Calculated properties

FeNbCl6 (C2) by r2SCAN+U (remark: the magnetic order is undecided) -> net magnetization 0.0 μB/atom
ordered W0.75Mo0.25O2 (P1) by DFT-r2SCAN -> calculated band gap Eg 0.0 eV
Ca2MnAlO5 (Pnma) by r2SCAN+U -> crystallographic density Dx 3.73 g cm⁻³, decomposition energy ΔEd (compound minus competing phases) 2 meV atom⁻¹, total density of states (TDOS) at EF 0.05 per eV per atom
Pd3Ga (I4/mmm) by DFT-PBE -> mean atomic volume 15 Å³ per atom
NaSb4F13 (P1) by r2SCAN+D3 -> crystallographic density Dx 4.45 g cm⁻³, decomposition energy ΔEd (compound minus competing phases) 40 meV atom⁻¹
AgNi(HF2)F4 (P-1) by r2SCAN+U -> calculated band gap Eg 1.2 eV
Al2CrBO6 (P21) by r2SCAN+U -> largest local moment 2.32 μB, magnetization 0.00 T, E(lowest non-FM order) − E(FM) -1.8 meV per magnetic atom
Be2(BO3)F·H2O (P1) by DFT-r2SCAN -> net magnetization 0.0 μB/atom